Simulation summary

* rhombohedral CaY<sub>2</sub>ZrO<sub>6</sub> (calcium yttrium zirconium oxide) (#146), shear strain of +6.75% between the [0001] and [11-20] directions: PBEsol (remark: doubtful) effective mass of electrons 1.63 m0
* trigonal Ca<sub>6</sub>SO<sub>2</sub>I<sub>6</sub> (#162): vdW-DF-cx effective mass of electrons 0.70 m0